First-principles data

derived from HSE06, and from the study of doping limits (r2SCAN+rVV10, against HSE06's band edges) gives Ga3AsS3 (Pc, #7) a width of the Fermi-level window between the doping limits of 1.39 eV. r2SCAN+U gives ramsdellite MnO2 a formation energy per atom of -1.8 eV/atom. Experiment gives it a formation enthalpy of -1.797 eV/atom (orthorhombic, 298 K). r²SCAN gives SiO2 (C2/c, #15) a mass density of 2.94 g cm⁻³, a signed distance to the hull of all other phases (positive above) of 29 meV per atom and a crystal binding energy relative to isolated atoms of 6.44 eV/atom. In the lab, SiO2 (amorphous, fused quartz) shows a density of 2200 kg/m³ (298 K). In the lab, SiO2 (phase not stated) shows a cohesive energy of 1864.9 kJ/mol (standard enthalpy of atomization). HSEsol predicts that Zn5Te4S (R3m, #160) has a cell volume per atom of 26 Å^3/atom.